Calculated properties

- trigonal Al₂BaGe₂La (space group P3̄m1, #164): MS-PBEl electronic DOS in a window of about ±0.2 eV centered on the Fermi energy 0.408 states/eV per atom
- tetragonal HfPdTaTi(110) (space group P4mm, #99), 6.8 Å film: HISS electronic DOS in a window of about ±0.2 eV centered on the Fermi energy 0.558 states/eV per atom
- trigonal AsP (space group P3m1, #156): LDA (remark: doubtful: it relaxed to a cell whose proportions differ from the given one's by over 8%) electronic DOS in a window of about ±0.2 eV centered on the Fermi energy 0.196 states/eV per atom, ⟨vF⟩ 7.777 10⁵ m/s
- tetragonal AlAu₄Y₅(101) (space group P4/mmm, #123), 10.5 Å film: HSE electronic DOS in a window of about ±0.2 eV centered on the Fermi energy 0.574 states/eV per atom
- tetragonal CoNi₄(001) (space group I4/m, #87), 3.5 Å film: LDA electronic DOS in a window of about ±0.2 eV centered on the Fermi energy 1.693 states/eV per atom, spin polarisation of the electronic states near the Fermi level -72.49 %, maximum atom-resolved spin moment 1.826 Bohr magnetons
- orthorhombic GeLa₃S₂ (space group Immm, #71): LDA electronic DOS in a window of about ±0.2 eV centered on the Fermi energy 0.366 states/eV per atom
- RuNi2Cu (space group R3m), (11-20) surface, 7.7 Å film: r²SCAN electronic DOS in a window of about ±0.2 eV centered on the Fermi energy 0.886 states/eV per atom, spin polarisation of the electronic states near the Fermi level -30.05 %, maximum atom-resolved spin moment 1.542 Bohr magnetons
- hexagonal AlNTaTi(112̄0) (space group P6̄m2, #187), 4.5 Å film: r²SCAN electronic DOS in a window of about ±0.2 eV centered on the Fermi energy 0.539 states/eV per atom
- YNiAu (space group P21/c), (001) surface, 10.3 Å film: HSE electronic DOS in a window of about ±0.2 eV centered on the Fermi energy 0.497 states/eV per atom
- tetragonal CoPdV₂(110) (space group P4/mmm, #123), 3.7 Å film: HSE12s electronic DOS in a window of about ±0.2 eV centered on the Fermi energy 0.836 states/eV per atom
- Rh7In3 (space group C2/m), (100) surface, 13.7 Å film: vdW-DF-cx electronic DOS in a window of about ±0.2 eV centered on the Fermi energy 1.341 states/eV per atom
- trigonal La₂Pd₆Zn(101̄0) (space group P3̄m1, #164), 9.9 Å film: r²SCAN electronic DOS in a window of about ±0.2 eV centered on the Fermi energy 0.340 states/eV per atom